Computed values

| Crystal | Symmetry | System | Method | Remark | Result |
|---|---|---|---|---|---|
| Hf4NbN5 | R3m | - | r2SCAN | - | formation energy from the elements -1.74 eV/atom |
| Y2SiSe | I41/amd | - | r2SCAN | - | shear modulus of elasticity 50 GPa; Young's modulus E 123 GPa |
| ZnP4O11 | P-1 | - | r2SCAN | - | elongation of the Wulff shape 1.096; equilibrium morphology flatness 1.15; proportion of the equilibrium particle surface occupied by the dominant facet type 21 %; weighted surface energy of the Wulff shape 0.68 J m⁻²; formation energy of a 5 nm nanoparticle -2.107 eV/atom; sphericity of the equilibrium crystal shape 0.89 |
| KTaSBr4 | C2 | - | HSE06+D3 | - | theoretical minimum direct band gap 2.99 eV; theoretical band-gap energy (incl. SOC) 2.76 eV; mass density 4.71 g cm⁻³; E_hull (compound itself excluded from the hull) 43 meV/atom |
| (01-12)-oriented corundum-type In2O3 surface | R-3c | - | r2SCAN | - | H2 adsorption energy ΔE_ads in the molecular state from r2SCAN -0.12 eV |
| (112)-oriented Ni2PdP surface | Cmcm | no spin | r2SCAN | - | surface energy per unit area 1.60 J m⁻² |
| Tl2Mg3Cl8 | C2/m | - | HSE06 | - | theoretical minimum direct band gap 5.36 eV |
| BaPdO3 | Pm-3m | - | r2SCAN | - | K_0 134 GPa |
| (150)-oriented CrB-type MoB surface | - | - | r2SCAN+rVV10 | - | surface energy per unit area 3.39 J m⁻² |
| rock salt BaO | Fm-3m | - | the study of doping limits (r2SCAN, against HSE06's band edges) | - | E_C − E_F at the n-type doping limit -0.73 eV; p-type doping limit above the VBM 0.30 eV |
| Sc6Co16Si7 | Fm-3m | - | r2SCAN | - | K_0 161 GPa |
| CeSnOS2 | P4/nmm | - | r2SCAN | the magnetic order is undecided | total magnetic moment per atom 0.12 Bohr magnetons per atom |